| formula | case | functional | mean total intrinsic atomic orbital (IAO) charge of the outer-shell waters [e] |
|---|---|---|---|
| aqueous [Hg(H2O)6]²⁺ | octahedral, singlet | ωB97M-V/SMD//B3LYP-D4 with 12 explicit outer waters | 0.58 |